G₀W₀@r²SCAN + r²SCAN relaxation energies predicts that interstitial Pt in ferroelectric LiNbO3 in R3c (remark: a lower state may be missing; spin-orbit coupling matters here, and is left out; less sure for a partly filled d or f shell; the host's gap is unsure; the guest may have taken a host atom's site; not converged with the cell's size; not checked against measurements) has a (2+/0) charge transition level above the VBM of 3.42 eV.
HSE06 on r²SCAN geometries predicts that an extra Ga atom in amorphous La2O3 (mean over cells' lowest sites) (remark: not checked against measurements; a learned potential made the glass; charge or spin leaves the guest in some cells; this method may prefer other sites; a charge between them is left out, as it didn't stay on the guest) has a (3+/+) charge transition level above the VBM of 3.40 eV.